Simulation summary

Q: What does HSE06 give for the (100) surface of La2SnO5 (space group Pbam, No. 55) (9.8 Å thin film)?
A: The calculated bandgap energy is 3.68 eV.

Q: What does PBEsol give for ScIn3C2S2 (space group R-3m, No. 166)?
A: The E_f is -0.03 eV per atom.

Q: What does r2SCAN give for a neutral vacancy on the Ca sublattice (V_Ca) (next to 1 Ca, 3 La and 12 Zn) in Ca3LaZn8 (space group P3, No. 143) (cell size N_atoms = 36)?
A: The electronic density of states near the Fermi level (within about 0.4 eV) is 0.466 states/eV per atom.

Q: What does vdW-DF-cx give for neutral interstitial Al (Al_i) in La2Rh4AlGe3 (space group P-4m2, No. 115) (30-atom supercell, referenced to the pure elements) (remark: doubtful: it includes the strain energy of another functional's geometry)?
A: The ΔEf is 1.68 eV.

Task: estimate the r2SCAN result for the (100) surface of Pd5Ni7 (space group C2/m, No. 12) (17.5 Å thin film).
Answer: E_surf 1.72 J/m2

Task: estimate the SevenNet-l3i5 (machine-learned potential) result for a Ni-on-Cu substitution (Ni_Cu) in CuFeCoGe2 (space group P2/c, No. 13) (substitution level 1/6).
Answer: substitution energy E_sub -0.35 eV

Q: What does r2SCAN give for a neutral vacancy on the W sublattice (V_W) (next to 4 Se and 2 Te) in ordered TaWSe3.5Te0.5 (space group Pm, No. 6) (cell size N_atoms = 24)?
A: The electronic density of states near the Fermi level (within about 0.4 eV) is 0.352 states/eV per atom.

Q: What does HSE06 give for a Mo-on-Ni substitution (Mo_Ni) in ilmenite-type NiTiO3 (substitution level 1/8) (remark: not the ground state; doubtful: the result may have an error that comes from the set-up or the analysis)?
A: The maximum atom-resolved spin moment is 1.896 μ_B.